TiTaW2 (space group P4mm), neutral Ti vacancy defect, 32-atom cell, from the pure elements | HSE06 (remark: doubtful: it includes the strain energy of another functional's geometry) | E_f 3.74 eV
Ir3In7 (space group Im-3m), neutral In interstitial, 40-atom cell, Ir-rich | r2SCAN (remark: doubtful) | E_f 2.09 eV
K2Pb2O3 (space group I213), neutral K vacancy defect, 28-atom cell, from the pure elements | HSE06 (remark: doubtful: it includes the strain energy of another functional's geometry) | E_f 3.30 eV
Tl2VF6 (space group Fm-3m), neutral vanadium vacancy defect, 36-atom cell, from the pure elements | optB88-vdW (remark: doubtful: it includes the strain energy of another functional's geometry) | E_f 9.98 eV
Y3PtPd2In3 (space group P31m), neutral H interstitial defect, 27-atom cell, from the pure elements | HSE06 (remark: doubtful: it includes the strain energy of another functional's geometry) | E_f -0.51 eV
Hf4GeC2Bi (space group P-6m2), neutral C vacancy defect, 32-atom cell, from the pure elements | PET-OMat-S (machine-learned potential) | E_f 3.17 eV
HfTaAl4 (space group F-43m), neutral Hf vacancy defect, 48-atom cell, from the pure elements | r2SCAN | E_f 2.85 eV
ZrCoCu2 (space group I4/mmm), neutral B interstitial, 36-atom cell, from the pure elements | PBEsol | E_f 0.58 eV
Ca3MgO4 (space group Pmmm), neutral O vacancy defect (site 3 of 3), 32-atom cell, from the pure elements | LAK (remark: doubtful: it includes the strain energy of another functional's geometry) | E_f 7.09 eV
Ca2Au3Sn2 (space group C2/m), neutral Sn-on-Au antisite defect (11-fold site), 42-atom cell, from the pure elements | PBEsol (remark: doubtful) | E_f 0.86 eV
MgHg4SeTe4 (space group Imm2), neutral Hg vacancy (site 4 of 4), 30-atom cell, from the pure elements | r2SCAN+D3(BJ)-ATM | E_f 1.91 eV
La2Rh3AlSi4 (space group P-4m2), neutral Rh vacancy defect (5-fold site), 30-atom cell, from the pure elements | PBEsol | E_f 2.27 eV